Crystal	Symmetry	System	Theory	Remark	Result	lab value
tetragonal GeS$_2$	P4$_2$/nmc	-	HSE06+D3(BJ)	-	calculated band gap 2.38 eV	GeS2 (amorphous): optical gap = 3.07 eV (298 K, Tauc gap)
monoclinic HfPtS$_3$Se	Cm	-	HISS	-	calculated band gap 1.47 eV	-
orthorhombic Ge$_2$N$_2$O	Cmc2$_1$	-	DFT (r2SCAN)	-	lowest q = 0 optical phonon frequency ν$_{opt}$ (minus sign if imaginary) 143.9 cm⁻¹; average ε$_∞$ 3.834; long-wavelength refractive index n$_∞$ averaged over polarisation directions 1.958	Ge2N2O (phase not stated): refractive index = 1.8 (film, GeO2 layer nitrided by long ammonia anneal)
rhombohedral Co$_3$Fe	R$\bar{3}$m	-	DFT (r2SCAN)	-	theoretical density 8.702 g/cm3; nearest-neighbor distance averaged over all atoms 2.481 Å; a-axis length 2.500 Å; c 24.61 Å; avg. NN distance at the Fe site (12 neighbors) 2.520 Å	-
paramontroseite O$_2$V	-	under biaxial strain of +1% in the (001) plane	DFT (r2SCAN)	without LO-TO splitting	highest-frequency Γ mode without LO–TO splitting 605 cm⁻¹	unstrained O2V (low-temperature phase, P21/c): highest zone-centre phonon = 710 cm⁻¹ (infrared-active, E perpendicular to a_m, infrared spectroscopy)
Cu2CdSiSe2Te2	C2	-	HISS	-	directional harmonic mean hole mass ⟨1/m$_h$*⟩⁻¹ 0.283 m_e; G$_{VRH}$ 26.22 GPa; E$_{VRH}$ 68.43 GPa; frequency of the highest optical mode at Γ in the computed cell 418.1 cm⁻¹; Poisson's ratio (Voigt–Reuss–Hill average) 0.305; longitudinal wave velocity of the polycrystalline aggregate 4.075 km/s	-
rhombohedral As$_4$BGa$_2$In	R3m	-2.4% biaxial strain parallel to (0001), zero out-of-plane strain	DFT (r2SCAN)	without LO-TO splitting	highest-frequency Γ mode without LO–TO splitting 641 cm⁻¹	-
CaIn2O4	Cmcm	-	DFT (r2SCAN)	-	electron effective mass 0.26 m_e	-
tetragonal CuHfPd	P4/nmm	-	optB86b-vdW	-	heat of formation -0.53 eV per atom	-
tetragonal BaCl$_6$Cs$_2$Sr	P4/m	-	DFT-PBEsol	doubtful: the cell and its end members may not have kept one structure	E$_{mix}$ (ref. CsSrCl$_3$ and CsBaCl$_3$, both P4/mbm) 4.108 meV/atom	-
orthorhombic AgMgSn$_2$Sr	F222	-	DFT-PBEsol	-	calculated band gap 0.00 eV	-
tetragonal Ge$_2$Ti$_3$Zr	I4mm	-	r2SCAN+D3(BJ)-ATM	-	electronic density of states near the Fermi level (within about 0.2 eV) 0.933 states/eV per atom	-
cubic Hf$_4$N	Pm$\bar{3}$m	-	DFT-PBEsol	-	electronic density of states near the Fermi level (within about 0.2 eV) 0.846 states/eV per atom	-
orthorhombic La$_2$Zn	Cmcm	-	optB86b-vdW	-	electronic density of states near the Fermi level (within about 0.2 eV) 1.040 states/eV per atom	-
tetragonal BiCa$_2$Cs$_2$Sb	P4mm	-	SCAN	doubtful	directional harmonic mean hole mass ⟨1/m$_h$*⟩⁻¹ 2.389 m_e	-
orthorhombic TaZnZr	Imma	-	DFT-PBEsol	without LO-TO splitting	highest-frequency Γ mode without LO–TO splitting 263 cm⁻¹	-